DFT results

We ran DFT (PBEsol) on the C_i^{0} defect in hexagonal Ti2SiGe (space group P-6m2) (36-atom cell) and found that its maximum change in position of a host atom is 0.135 Å.